First-principles data

Task: estimate the revPBE0 result for tetragonal CuAuCdGeTe₄ in I4̄.
Answer: cell volume per atom 30.7 Å^3/atom

Task: estimate the DSH result for monoclinic HgSb₂F₈ in C2/m.
Answer: calculated energy band gap 5.99 eV

Task: estimate the MACE-MPA-0 (machine-learned potential) result for cubic PdSn₂ in Fm3̄m.
Answer: GH 18.84 GPa, VRH Young's modulus 51.98 GPa, single-crystal elastic constant C11 113.3 GPa, single-crystal elastic constant C12 51.02 GPa, single-crystal elastic constant C44 13.30 GPa and νH 0.379

Q: What does vdW-DF2 give for tetragonal Ir₂CuZn in P4mm (-0.75% [100] uniaxial strain)?
A: The cell volume per atom is 15.1 Å^3/atom.